Computed values

r²SCAN+U run on GeMnO5Sr (space group Cmce) finished: density = 5.36 g/cm³, energy above competing phases = 0 meV/atom
r²SCAN+U run on CrO4Ti (space group Cmmm) finished: density = 4.51 g/cm³, energy above competing phases = 52 meV/atom, states at Fermi level = 0.09 per eV per atom
DFT-r2SCAN run on BaGe2O4 (space group P21/c) finished: density = 4.40 g/cm³, energy above competing phases = 67 meV/atom, cohesive energy = 5.14 eV/atom
DFT-r2SCAN run on IrNiPdRuYZn (space group Pm) finished: density = 10.28 g/cm³, energy above competing phases = 209 meV/atom, cohesive energy = 4.96 eV/atom, states at Fermi level = 0.71 per eV per atom
DFT-r2SCAN run on Al2BaO6Zr (space group P-1) finished: density = 4.64 g/cm³, energy above competing phases = 23 meV/atom, cohesive energy = 6.63 eV/atom
DFT-r2SCAN run on N5U3 (space group C2/c) finished: density = 11.45 g/cm³, energy above competing phases = 60 meV/atom, cohesive energy = 6.65 eV/atom, states at Fermi level = 0.22 per eV per atom
r²SCAN+rVV10 run on LaP2V (space group Cmm2) finished: density = 5.07 g/cm³, energy above competing phases = 62 meV/atom, cohesive energy = 5.38 eV/atom, states at Fermi level = 0.16 per eV per atom
DFT-r2SCAN run on Fe2MnPd (space group P4/mmm) finished: density = 8.55 g/cm³, energy above competing phases = 19 meV/atom, cohesive energy = 4.42 eV/atom, states at Fermi level = 0.43 per eV per atom
DFT-r2SCAN run on GeIn2Ti (space group P21/c) finished: density = 6.74 g/cm³, cohesive energy = 3.64 eV/atom, states at Fermi level = 0.45 per eV per atom
r²SCAN+rVV10 run on Br7IrPt (space group Pnma) finished: density = 6.49 g/cm³, energy above competing phases = -1 meV/atom, cohesive energy = 3.03 eV/atom
r²SCAN+U+rVV10 run on NiMn2O6 (space group P-31m) finished: density = 4.77 g/cm³, energy above competing phases = 148 meV/atom
DFT-PBEsol run on V3W2C3 (space group I4/mmm) finished: density = 10.82 g/cm³, energy above competing phases = 136 meV/atom, states at Fermi level = 0.72 per eV per atom
r²SCAN+U run on CoInLaO5 (space group Pbam) finished: density = 6.39 g/cm³, energy above competing phases = 44 meV/atom
DFT-r2SCAN run on zinc-blende BeTe finished: density = 5.01 g/cm³, energy above competing phases = -465 meV/atom, cohesive energy = 3.50 eV/atom; vs observed: density = 5.09 g/cm³ (zincblende, calculated (X-ray) density), cohesive energy = 661 kJ/mol (heats of formation)
r²SCAN+rVV10 run on Cs2Cd3S6 (space group C2/c) finished: density = 4.26 g/cm³, energy above competing phases = 98 meV/atom, cohesive energy = 2.98 eV/atom
DFT-r2SCAN run on Ga2N4W (space group P-42m) finished: density = 6.92 g/cm³, energy above competing phases = 287 meV/atom, cohesive energy = 4.97 eV/atom
DFT-r2SCAN run on PdSnGe (space group P4/nmm) finished: density = 8.58 g/cm³, energy above competing phases = 229 meV/atom, cohesive energy = 3.85 eV/atom, states at Fermi level = 0.48 per eV per atom
r²SCAN+rVV10 run on BiCu4O3 (space group P-1) finished: density = 8.17 g/cm³, energy above competing phases = 116 meV/atom, cohesive energy = 4.07 eV/atom, states at Fermi level = 0.20 per eV per atom
r²SCAN+rVV10 run on S3Sn (space group P21/m) finished: density = 2.74 g/cm³, energy above competing phases = 58 meV/atom, cohesive energy = 3.51 eV/atom
DFT-r2SCAN run on Al2Co (space group P-62m), no spin finished: density = 4.90 g/cm³, cohesive energy = 4.30 eV/atom, states at Fermi level = 0.312 per eV per atom
r²SCAN+rVV10 run on Al2CuO6Sb (space group Pnnm) finished: density = 5.50 g/cm³, energy above competing phases = 183 meV/atom, cohesive energy = 5.33 eV/atom
DFT-r2SCAN run on Ga2MnO2Ru3Zr6 (space group R-3m) finished: density = 8.17 g/cm³, energy above competing phases = 62 meV/atom, cohesive energy = 6.09 eV/atom, states at Fermi level = 0.54 per eV per atom
r²SCAN+rVV10 run on GeS4Te (space group P-1) finished: density = 3.33 g/cm³, energy above competing phases = 82 meV/atom, cohesive energy = 3.26 eV/atom
r²SCAN+U run on Lu2NiO4 (space group P21/c) finished: density = 9.55 g/cm³, energy above competing phases = 117 meV/atom